[PBEsol] thortveitite-type Sc2Si2O7, (110) slab, 10.2-Å-thick slab: EA = 3.03 eV
[PBEsol] MgCdSSe (space group P3m1), (11-20) surface, 8.3 Å film: EA = 3.97 eV
[r2SCAN+D3(BJ)] ZrTiO4 (space group Pmma), (100) surface, 9.7 Å film: EA = 4.05 eV
[PBE] GaBiSb6Se4Te8, sheet (remark: doubtful): EA = 4.58 eV